Simulation summary

amorphous phase of In-Ga-Zn-O with 5:1:6 cation stoichiometry, In atom (bonded to 4 O and 1 H; to 5 O without the defect; 2.00 Å from the defect) at an O vacancy holding one H (charge +1; as H on metal; the missing O was bonded to 3 In and 1 Zn; nearest metals Zn at 2.0 Å, In at 2.3 Å, In at 2.4 Å, In at 2.8 Å and In at 2.8 Å) by r2SCAN (remark: such values missed their lab check, which had only other elements; a learned potential made the glass; the sign means little, as η is near 1) => C_Q (e²qQ/h) of ¹¹⁵In 146 MHz, quadrupolar asymmetry 0.97
amorphous phase of In-Ga-Zn-O with 2:3:1 cation stoichiometry, In atom (bonded to 6 O; to 5 O without the defect; 2.64 Å from the defect) at interstitial H (charge +1; as a hydroxyl; nearest metals Zn at 2.5 Å, Ga at 2.6 Å, In at 2.6 Å, In at 2.7 Å and In at 2.7 Å) by r2SCAN (remark: such values missed their lab check, which had only other elements; a learned potential made the glass; the sign means little, as η is near 1) => C_Q (e²qQ/h) of ¹¹⁵In -207 MHz, quadrupolar asymmetry 1